First-principles data

crystal & system & method & mean length of the stretching bonds [Å] & Cartesian force constant between the bond's two atoms (along the bond) [eV/Å²] \\
\hline
(101)-oriented alpha-cristobalite SiO$_2$ with 4.9 Q3 Si-OH surface sites per nm² & band of the O-H stretch of OH bonded to Hf (the 3rd highest in wavenumber of 3 such; one mode per cell) at the reacting site before the step Hf-O-H* + Zr(NMe2)4 → Hf-O-Zr(NMe2)3* + HNMe2 (earlier: HfCl4 binds at O-H and loses Cl as HCl, then H2O replaces the grafted group's Cl with OH, releasing HCl (three times)), 1.6 nm² cell & r2SCAN+rVV10 & 0.962 & 49.6 \\